We ran HSE06 on r2SCAN geometries on an In atom (bonded to 6 O; 3.12 Å from the defect) at interstitial H (charge +1; as a hydroxyl; nearest metals In at 2.5 Å, Zn at 2.6 Å, In at 2.8 Å, In at 2.8 Å and Zn at 2.8 Å) in amorphous In-Ga-Zn oxide (In:Ga:Zn = 3:1:1) (remark: such values missed their lab check, which had only other elements; a learned potential made the glass; includes a lasting rearrangement of the glass) and found that its ¹¹⁵In nuclear quadrupole coupling constant (C_Q) is -124 MHz.
When an In atom (neighbours O at 2.12, 2.13, 2.14, 2.15 and 2.25 Å; nearest metal In at 3.23 Å; 2.0 Å from the defect) at an O vacancy (charge +2; the missing O was bonded to 4 In; nearest metals In at 2.0 Å, In at 2.4 Å, In at 2.5 Å, In at 2.7 Å and In at 3.2 Å) in amorphous In<sub>2</sub>O<sub>3</sub> is calculated with HSE06 on r2SCAN geometries (remark: such values missed their lab check, which had only other elements; a learned potential made the glass; includes a lasting rearrangement of the glass), the ¹¹⁵In nuclear quadrupole coupling constant (C_Q) is -204 MHz and the electric field gradient asymmetry parameter is 0.86.
When an In atom (with a share of the trapped electrons; neighbours O at 2.10, 2.14, 2.16 and 2.32 Å; nearest metal In at 2.79 Å; 2.38 Å from the defect) at interstitial H (charge -1; as a hydroxyl; nearest metals Ga at 2.4 Å, In at 2.4 Å, Ga at 2.4 Å, In at 2.7 Å and Ga at 2.7 Å) in amorphous indium-gallium oxide (2:1 In:Ga) is calculated with LAK on r2SCAN geometries (remark: such values missed their lab check, which had only other elements; a learned potential made the glass; the structure isn't a minimum in HSE06; metals trap two of the electrons, and in HSE06 such forms are almost never as stable as charge +1), the ¹¹⁵In nuclear quadrupole coupling constant (C_Q) is 370 MHz and the electric field gradient asymmetry parameter is 0.34.
When an In atom (with a share of the trapped electrons; neighbours O at 2.14, 2.16, 2.21 and 2.36 Å; nearest metal In at 2.69 Å; 2.25 Å from the defect) at an O vacancy holding one H (charge -1; as H on metal; the missing O was bonded to 3 In; nearest metals In at 2.1 Å, In at 2.2 Å, In at 2.3 Å, In at 2.6 Å and In at 3.6 Å) in amorphous In-Ga-Zn-O (In:Ga:Zn = 10:1:1) is calculated with DFT (r2SCAN) (remark: such values missed their lab check, which had only other elements; a learned potential made the glass; it may ionize in a larger cell; metals trap two of the electrons, and in HSE06 such forms are almost never as stable as charge +1; the sign means little, as η is near 1), the ¹¹⁵In nuclear quadrupole coupling constant (C_Q) is -250 MHz and the electric field gradient asymmetry parameter is 0.94.
When an In atom (bonded to 6 O; 3.52 Å from the defect) at an O vacancy holding two H (charge +2; as one H on metal and a hydroxyl; the missing O was bonded to 1 In and 2 Ga; nearest metals Ga at 1.6 Å, In at 2.1 Å, Ga at 2.7 Å, Ga at 3.0 Å and In at 3.2 Å) in amorphous In-Ga oxide (In:Ga = 1:1) is calculated with DFT (r2SCAN) (remark: such values missed their lab check, which had only other elements; a learned potential made the glass), the ¹¹⁵In nuclear quadrupole coupling constant (C_Q) is -256 MHz and the electric field gradient asymmetry parameter is 0.24.
When an In atom (with a share of the trapped electrons; neighbours O at 2.17, 2.25, 2.28 and 2.53 Å; nearest metal In at 3.10 Å; 3.25 Å from the defect) at an O vacancy (charge 0; the missing O was bonded to 2 In and 2 Zn; nearest metals In at 2.1 Å, Zn at 2.1 Å, Zn at 2.6 Å, In at 3.2 Å and In at 3.5 Å) in amorphous In-Ga-Zn-O (In:Ga:Zn = 4:2:3) is calculated with HSE06 on r2SCAN geometries (remark: such values missed their lab check, which had only other elements; a learned potential made the glass; it may ionize in a larger cell; includes a lasting rearrangement of the glass), the ¹¹⁵In nuclear quadrupole coupling constant (C_Q) is -293 MHz and the electric field gradient asymmetry parameter is 0.48.
We ran HSE06 on r2SCAN geometries on an In atom (bonded to 5 O and 1 H; to 6 O without the defect; 2.13 Å from the defect) at an O vacancy holding one H (charge +1; as H on metal; the missing O was bonded to 3 In; nearest metals In at 2.1 Å, In at 2.1 Å, In at 2.2 Å, Zn at 2.9 Å and Ga at 3.4 Å) in a-InGaZnO<sub>4</sub> cooled at a rate of 3 × 10¹² K/s (remark: such values missed their lab check, which had only other elements; a learned potential made the glass) and found that its ¹¹⁵In nuclear quadrupole coupling constant (C_Q) is 150 MHz.
We ran LAK on r2SCAN geometries on an In atom (bonded to 6 O; 3.61 Å from the defect) at an O vacancy (charge +2; the missing O was bonded to 3 In and 1 Zn; nearest metals Zn at 2.1 Å, In at 2.5 Å, In at 2.8 Å, In at 2.9 Å and Zn at 3.2 Å) in amorphous In-Ga-Zn-O (In:Ga:Zn = 5:1:3) (remark: such values missed their lab check, which had only other elements; a learned potential made the glass; includes a lasting rearrangement of the glass) and found that its ¹¹⁵In nuclear quadrupole coupling constant (C_Q) is -307 MHz.